First-principles data

At the r2SCAN level, Nb4Ti5Al2Li4O25 (P1) (remark: without LO-TO splitting) shows an ω_max(Γ) of 1012 cm⁻¹.